rock salt NTi [Fm-3m] by r2SCAN with spin–orbit coupling (remark: not checked against measurements) → total Fermi surface area, summed over both spins 50.9 Å⁻², vF (Fermi-surface average) 7.59 ×10⁵ m/s, g(EF), electronic density of states per atom at the Fermi level 0.407 states/(eV atom)
GeNi2Zn [Fm-3m] by r2SCAN with spin–orbit coupling (remark: not checked against measurements) → total Fermi surface area, summed over both spins 42.5 Å⁻², vF (Fermi-surface average) 7.07 ×10⁵ m/s, g(EF), electronic density of states per atom at the Fermi level 0.440 states/(eV atom)
D022 VNi3 [I4/mmm] by TASK (remark: not checked against measurements) → total Fermi surface area, summed over both spins 25.5 Å⁻², vF (Fermi-surface average) 3.92 ×10⁵ m/s, g(EF), electronic density of states per atom at the Fermi level 0.516 states/(eV atom)
Heusler Ni2HfAl [Fm-3m] by r2SCAN with spin–orbit coupling (remark: not checked against measurements) → total Fermi surface area, summed over both spins 31.0 Å⁻², vF (Fermi-surface average) 4.31 ×10⁵ m/s, g(EF), electronic density of states per atom at the Fermi level 0.663 states/(eV atom)
Cu2Si2Sr [I4/mmm] by r²SCAN (remark: not checked against measurements) → total Fermi surface area, summed over both spins 24.5 Å⁻², vF (Fermi-surface average) 8.65 ×10⁵ m/s, g(EF), electronic density of states per atom at the Fermi level 0.308 states/(eV atom)
Ag5Ba [P6/mmm] by TASK (remark: not checked against measurements) → total Fermi surface area, summed over both spins 20.5 Å⁻², vF (Fermi-surface average) 9.11 ×10⁵ m/s, g(EF), electronic density of states per atom at the Fermi level 0.478 states/(eV atom)
B2 NiAl [Pm-3m] by RPBE (remark: not checked against measurements) → total Fermi surface area, summed over both spins 40.7 Å⁻², vF (Fermi-surface average) 7.47 ×10⁵ m/s, g(EF), electronic density of states per atom at the Fermi level 0.429 states/(eV atom)
CaCu5-type Cu5Sr [P6/mmm] by RPBE (remark: not checked against measurements) → total Fermi surface area, summed over both spins 26.9 Å⁻², vF (Fermi-surface average) 7.50 ×10⁵ m/s, g(EF), electronic density of states per atom at the Fermi level 0.446 states/(eV atom)
L10 CuAu [P4/mmm] by r2SCAN with spin–orbit coupling (remark: not checked against measurements; the lattice has imaginary phonons at 295 K in one or more functionals) → total Fermi surface area, summed over both spins 36.9 Å⁻², vF (Fermi-surface average) 11.7 ×10⁵ m/s, g(EF), electronic density of states per atom at the Fermi level 0.292 states/(eV atom)
Os [P63/mmc] by HSE06 (remark: not checked against measurements) → total Fermi surface area, summed over both spins 53.3 Å⁻², vF (Fermi-surface average) 9.62 ×10⁵ m/s, g(EF), electronic density of states per atom at the Fermi level 0.490 states/(eV atom)
Mg2Ni3P [R-3m] by HSE06 (remark: not checked against measurements) → total Fermi surface area, summed over both spins 27.9 Å⁻², vF (Fermi-surface average) 6.75 ×10⁵ m/s, g(EF), electronic density of states per atom at the Fermi level 0.399 states/(eV atom)
CaCu2Ge2 [I4/mmm] by LAK (remark: not checked against measurements) → total Fermi surface area, summed over both spins 24.3 Å⁻², vF (Fermi-surface average) 9.13 ×10⁵ m/s, g(EF), electronic density of states per atom at the Fermi level 0.290 states/(eV atom)